Simulation summary

Cu₂GeSb₂S₆ [I4̄2m] by optB86b-vdW => Debye average elastic wave velocity (v_m) 2.02 km s⁻¹, highest acoustic velocity v_max over all propagation directions 3.82 km s⁻¹, lowest elastic wave velocity along any direction 1.07 km s⁻¹, acoustic impedance Z (polycrystal) 13.5 MRayl, amorphous limit of the lattice thermal conductivity at room temperature from the Cahill model 0.46 W m-1 K-1